{"compound": "amorphous Si₃N₄ with 4.3×10¹⁴ cm⁻² NH₂ and 4.3×10¹⁴ cm⁻² NH", "system": "tetrakis(dimethylamido)hafnium adsorbed on a full inhibitor layer of pivalic acid (bound by tBuCOOH + NH2* → C5H9O2* + NH3; 3.4 per nm²), less one molecule per cell,, 1.16 nm² cell", "method": "transition-state theory on HSE06-D3(BJ)//r2SCAN+rVV10", "remark": "not checked against measurements; one patch of a glass that a learned potential made; the slab has a lower form; with estimated vibrations", "Arrhenius activation energy of molecular desorption (250 °C) [eV]": 0.72, "log10 of the rate constant of molecular desorption in s⁻¹ (150 °C)": 10.5, "log10 of the rate constant of molecular desorption in s⁻¹ (250 °C)": 12.2}
{"compound": "bare Pt(111) surface", "system": "HfCl4 adsorbed on a full inhibitor layer of ethanol (bound by EtOH → C2H5O* + ½ H2; 4.2 per nm²), 1.67 nm² cell", "method": "transition-state theory on optB88-vdW//r2SCAN+rVV10", "remark": "not checked against measurements; the reference layer relaxed to a lower form; with estimated vibrations", "Arrhenius activation energy of molecular desorption (250 °C) [eV]": 1.36, "log10 of the rate constant of molecular desorption in s⁻¹ (150 °C)": 1.0, "log10 of the rate constant of molecular desorption in s⁻¹ (250 °C)": 4.1, "log10 of the rate constant of molecular desorption in s⁻¹ (350 °C)": 6.2}